Li2VO6As in Pna2_1, No. 33; r²SCAN+U; theoretical Li capacity of the first oxidation plateau 114 mAh/g; Q_red (first step, Li uptake) 57 mAh/g
Li2V2O9S in Cc, No. 9; r²SCAN+U; theoretical Li capacity of the first oxidation plateau 184 mAh/g; Q_red (first step, Li uptake) 92 mAh/g